- the Σ3 (11-1)/(-1-15)[1-10] asymmetric tilt grain boundary in fcc Au: PBEsol (remark: not checked against measurements; a lower structure may exist) interfacial work of separation 1.79 J/m^2
- amorphous In-Ga-Zn oxide (In:Ga:Zn = 1:1:2), In atom (neighbours O at 2.09, 2.16, 2.16, 2.31 and 2.57 Å; nearest metal Ga at 3.18 Å; 2.05 Å from the defect) with the most spin in its sphere at an O vacancy holding one H (charge 0; as H on metal; the missing O was bonded to 1 In, 1 Ga and 2 Zn; nearest metals In at 2.0 Å, In at 2.0 Å, Zn at 2.1 Å, Ga at 2.6 Å and Zn at 3.3 Å): r²SCAN (remark: not checked against measurements; a learned potential made the glass; it may ionize in a larger cell; this method's Ga and In couplings were 30 to 70% too small in two measured radicals; the isotropic part lacks core polarization; this form is never the stable one in HSE06) ¹¹⁵In hyperfine tensor average (A_xx + A_yy + A_zz)/3 1971 MHz, ¹¹⁵In HFCC (smallest-magnitude principal component) 1923 MHz, intermediate-magnitude principal value of the ¹¹⁵In hyperfine tensor 1928 MHz, ¹¹⁵In hyperfine interaction along the principal axis of strongest coupling 2063 MHz
- GaN, Ti diffusing interstitially, path: the lowest for long-range travel within one plane, charge +2: r²SCAN (remark: a change of spin could lower the barrier; the supercell may bias an open shell's anisotropy; a doubtful electronic state; not checked against measurements) diffusion barrier at -1.5% volume change under isotropic (hydrostatic) strain 2.094 eV, diffusion barrier at +1.5% volume change under isotropic (hydrostatic) strain 1.850 eV, migration energy at +2% biaxial strain in the (001) plane 1.808 eV, lowest migration barrier over all orientations with uniaxial stress along [100] giving -1% strain 1.920 eV, lowest migration barrier over all orientations with uniaxial stress along [100] giving +1% strain 1.880 eV
- a-Ta48Si12N40, generated by melt quenching: PBEsol (remark: a learned potential made the glass) electronic DOS N(ε_F) per atom 0.36 states/(eV atom)
- amorphous In-Zn oxide (In:Zn = 1:3), Zn atom (bonded to 4 O; 2.87 Å from the defect) at interstitial H (charge -1; as H on metal; nearest metals Zn at 1.6 Å, Zn at 1.9 Å, In at 2.7 Å, Zn at 2.9 Å and Zn at 2.9 Å): r²SCAN (remark: not checked against measurements; a learned potential made the glass; usually not the lowest form at this charge; includes a lasting rearrangement of the glass; without the cell's charged background, about 0.2 eV higher per unit of positive charge; with the core hole its sign may differ) initial-state chemical shift of the Zn 1s binding energy from its mean in the defect-free film -0.02 eV, defect-induced initial-state shift in the Zn 1s binding energy of the same atom -0.06 eV
- amorphous indium gallium zinc oxide with an atomic ratio of In:Ga:Zn = 5:1:3, O atom (bonded to 3 In and 1 Zn at 1.98 to 2.26 Å), melt-quench model no. 4, without defects: r²SCAN with semicore states (remark: such values missed their lab check; a learned potential made the glass) ¹⁷O quadrupolar coupling constant C_Q 2.38 MHz
- ordered In0.75Al0.25As in No. 215, S_{As} center, alloy with ordered site occupancies: HSE06 (remark: this method missed its lab check) highest stable charge q 1 e, lowest stable defect charge state 0.00 e
- gaseous ZnEt(CF3), name: ethyl(trifluoromethyl)zinc: ωB97X-D3(BJ) vibrational zero-point energy 2.132 eV
- amorphous indium gallium zinc oxide with an atomic ratio of In:Ga:Zn = 4:1:1, O atom (bonded to 3 In and 1 Ga; 3.22 Å from the defect) at interstitial H (charge -1; as a hydroxyl; nearest metals In at 2.3 Å, Zn at 2.4 Å, In at 2.6 Å, In at 2.7 Å and In at 3.4 Å): r²SCAN (remark: not checked against measurements; a learned potential made the glass; it may ionize in a larger cell; metals trap two of the electrons, and in HSE06 such forms are almost never as stable as charge +1; includes a lasting rearrangement of the glass; without the cell's charged background, about 0.2 eV higher per unit of positive charge; with the core hole its sign may differ) initial-state chemical shift of the O 1s binding energy from its mean in the defect-free film 0.18 eV, defect-induced initial-state shift in the O 1s binding energy of the same atom -0.46 eV
- W-doped polar orthorhombic (Pca2_1) HfO2 with W on 6.25% of the cation sites and compensating vacancies on 3.12% of the cation sites, no applied stress, one quasirandom Hf29W2O64 supercell, single-domain homogeneous reversal, Pbcm-mediated, O crossing from one side of the cation planes to the other: PBEsol (remark: the same calculation in r2SCAN+rVV10 missed its lab check; real films switch at far lower fields) forward-switching intrinsic E_c, from the steepest gradient of the energy–polarization path 19.7 MV/cm, intrinsic coercive field from max. dE/dP along the path, backward switching 22.3 MV/cm
- step in which adsorbed CH3C(O)CCHC(CCH)CH(CH)CH2 and adsorbed O react to give adsorbed CH3C(O)CCHC(CCH)CH(C)CH2 and adsorbed OH on Ru(10-15): rev-vdW-DF2 (remark: not checked against measurements) reaction energy for separately adsorbed reactants and products 0.18 eV
- monoclinic HfO2 in No. 14, vanadium atom occupying a Hf lattice site, spin magnetic moments of 0 and 1 μB in charge states +1 and 0, respectively: r²SCAN + one-dimensional multiphonon theory with HSE06 coupling (remark: the host also self-traps holes; depends on where the coupling is taken; such values missed their lab check badly, and real capture can be far faster) direct non-radiative multiphonon capture cross-section for holes at 300 K, defect initially in charge state 0 4.2e-16 cm²
- the gas-phase dissociative ionization e⁻ + AlHI → AlI⁺ + H + 2 e⁻: PBE0-D3(BJ)//ωB97X-D3(BJ) (remark: not checked against measurements) 0 K thermochemical threshold energy 10.23 eV
- Mo in Im-3m, interstitial B: r²SCAN + defect scattering theory specific residual resistivity (dilute limit) 5.06 μΩ cm per at.%
- polar orthorhombic (Pca21) ZrO2 with Sc on 6.25% of the cation sites and F on 3.12% of the anion sites, stress-free, one quasi-random Zr30Sc2O62F2 cell: r²SCAN+rVV10 cell volume normalized per cation site 33.87 Å3, ⟨δ_polar⟩ of the anions from fluorite sites 0.286 Å
- the gas-phase dissociation AlMe3(py) → AlMe3 + pyridine, py: pyridine: r²SCAN-D4//ωB97X-D3(BJ) (remark: not checked against measurements) BDE(0 K) 1.13 eV
- α-cristobalite SiO2(101) surface with 4.9 single silanol groups per nm², band of the Si-O stretch of O bonded to Hf and Si (mixed with the Hf-O stretch of O bonded to Hf and Si; one mode per cell) at the reacting site after the step O-HfCl3* + H2O → O-HfCl2(OH)* + HCl (earlier: HfCl4 binds at O-H and loses Cl as HCl), supercell cross-section 1.6 nm²: PBEsol (remark: such values missed their lab check in r2SCAN+rVV10; the product may have lower forms) harmonic frequency ω 977 cm⁻¹
- beta-Si3N4, B_{Si} center, charge state -1, free-carrier scattering neglected, directionally averaged: PBEsol (partly with r²SCAN force constants) + T-matrix and Boltzmann transport (remark: the same calculation in r2SCAN missed its lab check on dopants that give free carriers; the defect's scattering is probably a little low; this method makes the pure crystal's conductivity far too high) lattice thermal conductivity κ_L (300 K, 1e17 defects/cm³) 163 W/(m·K), lattice thermal conductivity κ_L (300 K, 1e18 defects/cm³) 163 W/(m·K), lattice heat conductivity for 1 × 10¹⁹ defects per cubic centimeter at 300 K 159 W/(m·K), phononic thermal conductivity at 300 K with 1 × 10²⁰ defects per cubic centimeter 137 W/(m·K), phonon thermal conductivity at 300 K and a defect density of 1 × 10²¹ cm⁻³ 78.6 W/(m·K)
- molecular N2 trapped interstitially in an amorphous In/Ga/Zn oxide, In:Ga:Zn = 2:3:1, cavity-adjacent position occupied in the 0 charge state by molecular N2, both N atoms uncoordinated by metal, ε_F at the CBM, chemical potential taken from N2 gas: HISS (remark: a learned potential made the glass; not checked against measurements; without dispersion; one site in one model) E_f (q = 0) 1.19 eV
- Si, V_{Si}–F_{i} pair, charge +1, atom: Si with 1 F at 1.66 Å and 3 Si at 2.33 to 2.36 Å, 1.7 Å from the defect: r²SCAN ΔSCF (remark: such values missed their lab check; one k-point can split like atoms by about 0.3 eV; the frozen core may make Si's shifts 10 to 20% too large) Si 2p binding energy shift with respect to the pristine bulk 1.26 eV, initial-state contribution to the Si 2p core-level shift relative to the perfect crystal 1.00 eV, final-state contribution to the Si 2p core-level shift relative to the perfect crystal 0.26 eV
- InGaZnO4 in No. 10, V_{Zn} center, cation-ordered structure, total magnetic moment 1 μB for q = -1 and 0 μB for q = -2: DD-r²SCAN + one-dimensional multiphonon theory with HSE06 coupling (remark: one charge is never the lowest (negative U); the carrier changes its orbital on the way; such values missed their lab check badly, and real capture can be far faster) electron trapping cross-section at 300 K, direct multiphonon mechanism, trap charge -1 before capture 3e-19 cm²
- gaseous CuI2, name: copper diiodide: ωB97M-V//ωB97X-D3(BJ) energy change of the anion on relaxation from the neutral geometry -0.05 eV
- Ga-Zn-O in the amorphous phase (Ga:Zn at. ratio 5:1), O atom (bonded to 2 Ga and 1 Zn; 3.67 Å from the defect) at an O vacancy (charge +2; the missing O was bonded to 4 Ga; nearest metals Ga at 1.9 Å, Ga at 2.1 Å, Ga at 2.2 Å, Ga at 2.4 Å and Ga at 3.6 Å): LAK on r²SCAN geometries (remark: such values missed their lab check; a learned potential made the glass) ¹⁷O quadrupolar coupling constant C_Q 5.30 MHz
- the reaction Al(CH3)3* → Al(CH3)2* + CH3* on Al/Sc-terminated Al3Sc(111): harmonic transition-state theory on rev-vdW-DF2 (remark: this method missed its lab check on barriers) log10 of the forward rate coefficient in s⁻¹ at 200 °C 9.8, log10 of the forward rate coefficient in s⁻¹ at 300 °C 10.2, log10 of the forward rate coefficient in s⁻¹ at 400 °C 10.4, common logarithm of the rate constant of the back reaction in s⁻¹ per site, at 300 °C and unit coverages 7.5, log10 of the reactive sticking probability at 300 °C 0.0